Calculated properties

When electron carriers in As2MgZn2 (P-3m1) is calculated with r²SCAN+SOC (remark: The undoped crystal's own electrons and holes change the coefficient by 10 μV/K or more up to 10¹⁸ per cm³ at 600 K and up to 10¹⁹ at 900 K, and the second set's often at heavier doping and lower temperature too. Those values hang on the gap, and on giving electrons and holes the same relaxation time. r2SCAN usually makes a gap too narrow. HSE06 gives these bands a gap of 0.58 eV), the largest ratio of power factor to scattering time at 300 K is 12 ×10¹⁰ W/(m K² s), the largest ratio of power factor to scattering time at 600 K is 34 ×10¹⁰ W/(m K² s) and the largest ratio of power factor to scattering time at 900 K is 68 ×10¹⁰ W/(m K² s).
We ran DFT-r2SCAN on Ge3Ru2 (Pbcn) (temperature: 600 K) and found that its frequency at 50% cumulative lattice thermal conductivity for 100 nm grains is 68 1/cm and its frequency at 90% cumulative lattice thermal conductivity for 100 nm grains is 201 1/cm.
We ran DFT-r2SCAN on LaNbO4 (P2/c) (temperature: 300 K) and found that its median MFP of heat-carrying phonons is 23 nm, its κ-weighted median phonon speed is 3.0 km s⁻¹ and its median τ_ph (heat carriers) is 7.0 ps.
When A15 Nb3Rh (temperature: 300 K) is calculated with DFT-r2SCAN, the median MFP of heat-carrying phonons is 60 nm, the κ-weighted median phonon speed is 2.4 km s⁻¹ and the median τ_ph (heat carriers) is 28 ps.